Simulation summary

Calculations on an AgNiPt2(110) slab (space group P4/mmm) (d_slab = 5.8 Å) with PBEsol+DMFT yield a largest lasting moment of a d shell in the paramagnet of 0.653 μB, a largest instantaneous moment of a d shell of 1.080 μB and a mass enhancement of the quasiparticles of 1.788.

With DFT (r2SCAN), we obtain for NbRbCs2OF5 (space group I4mm) (remark: doubtful: the average over energy may be far from the value at the Fermi level itself, and can even change the other way) a density of states within about 0.2 eV of the Fermi level of 0.552 states/eV per atom.

With DFT (r2SCAN), we obtain for the neutral In self-interstitial in In2RhY6 (space group P-62m) (simulation box of 27 atoms) a largest shift of a host atom of 1.301 Å.

With hybrid DFT (HSE06), we obtain for the (001) surface of Ba2MgO3 (space group C2/c) (12.5 Å film) an electron affinity of 1.12 eV.

Calculations on the neutral F interstitial in In7As5Sb2 (space group Cm) (supercell size: 42 atoms, reference: pure elements) with hybrid DFT (HSE06) (remark: doubtful: it includes the strain energy of another functional's geometry) yield a formation energy of -2.13 eV.

Calculations on a ZnAu3(11-20) slab (space group P-6m2) (d_slab = 8.7 Å) with DFT (r2SCAN) yield a mean distance to the nearest neighbour of 2.632 Å, a distance between the film's outermost nuclei of 7.285 Å and a shortest distance between two atoms of 2.566 Å.

Calculations on a slab cut parallel to the (100) plane of In2AgAu6 (thickness ~9 Å, Cd replacing the outermost In atoms) with hybrid DFT (HSE06) yield a computed band gap of 0.00 eV.

With PBEsol+D3(BJ), we obtain for a sheet of CuAsO2 (space group P-1) (3 layers) an electron affinity of 3.24 eV.

With DFT (r2SCAN), we obtain for Ce incorporated on the Sr sublattice in tetragonal CuSrO2 (substituted fraction x = 1/8) (remark: doubtful) a density of states within about 0.4 eV of the Fermi level of 0.266 states/eV per atom.

With HISS, we obtain for the (001) surface of Bi2SSe2 (space group Pnma) (5.8 Å film) a computed band gap of 1.43 eV.

With DFT (r2SCAN), we obtain for a neutral Zn monovacancy (site 1 of 2) in GaZn2CuSe4 (space group R3m) (supercell size: 32 atoms, reference: pure elements) a formation energy of 1.79 eV.

With PET-OMat-S (machine-learned potential), we obtain for Pb incorporated on the Ga sublattice in GaLiK2As2 (space group Cmce) (substituted fraction x = 1/4) a substitution energy of 1.19 eV.

Calculations on an ordered AlP0.5As0.5(11-20) slab (space group P-6m2) (d_slab = 9.1 Å) with DFT (r2SCAN) yield a surface energy of 0.00 J/m².

Calculations on a FeBaSi3(100) slab (space group I4mm) (d_slab = 8.5 Å) with DFT (r2SCAN) yield a density of states within about 0.2 eV of the Fermi level of 0.523 states/eV per atom, a spin polarisation near the Fermi level of -28.87 % and a largest spin moment on one atom of 2.606 μB.

With r2SCAN+D4, we obtain for Bi substituting for S (site 2 of 4) in SrB2S4 (space group Cc) (1 in 24) a substitution energy of 3.87 eV.

With DFT (PBEsol), we obtain for a neutral Nb monovacancy in barium iron niobate (space group Fm-3m) (supercell size: 40 atoms, reference: pure elements) (remark: not the ground state) a formation energy of 8.58 eV.

Calculations on Al2GaSc3N6 (space group P-3m1) with DD-r2SCANH yield a computed widest gap near the Fermi level of 2.192 eV and a computed gap between filled and empty levels of 2.192 eV.

With DFT (r2SCAN), we obtain for a neutral Sb vacancy in tetragonal Na3SbS4 (space group P-421c) (32-atom cell, from the pure elements) a formation energy of 6.24 eV.

With optPBE-vdW, we obtain for AuAg5Pd2Hf4 (space group I4mm) a density of states within about 0.4 eV of the Fermi level of 0.436 states/eV per atom and an energy of mixing from Hf2PdAu3 and Hf2PdAg3 in the P4mm structure of -3.379 meV/atom.

With DFT (PBEsol), we obtain for ordered Sr1.5Ca0.5Al2O5 (space group P1) a mean electron effective mass of 0.43 electron masses.

Calculations on an AuAgK2S2(010) slab (space group C2/m) (d_slab = 6.3 Å) with DFT (PBEsol) yield an ionization potential of 4.81 eV.

With GAM, we obtain for CoZr3Si2 (space group Pnma) (remark: doubtful: it includes the strain energy of another functional's geometry) a formation energy of -0.75 eV per atom.

Calculations on As incorporated on the Se sublattice in CuKSe (space group P6_3/mmc) (substituted fraction x = 1/8) with DFT (r2SCAN) (remark: doubtful: the moment doesn't fit the electron count, so bands are partly filled on this k-mesh) yield a net spin moment of the cell of 0.529 μB and a largest spin moment on one atom of 0.044 μB.

With MACE-MPA-0 (machine-learned potential), we obtain for Mn substituting for Ni in Ti4NiCu (space group P4/mmm) (1 in 4) a substitution energy of 0.51 eV.